Simulation summary

With GGA-PBE, we obtain for TaWMoN₃ [R3] (biaxial ε∥ = -0.75%, (0001) plane) a lowest optical phonon at the zone centre (negative if imaginary) of 159.9 cm⁻¹.